rhombohedral Ti<sub>2</sub>N (titanium nitride) (space group R-3m)
functional: DFT-r2SCAN
ε<sub>2</sub>^inter(0.5 eV): 56
ε<sub>2</sub>^inter(0.75 eV): 51
ε<sub>2</sub>^inter(1 eV): 28
ε<sub>2</sub>^inter(1.25 eV): 24
ε<sub>2</sub>^inter(1.5 eV): 22
ε<sub>2</sub>^inter(2 eV): 18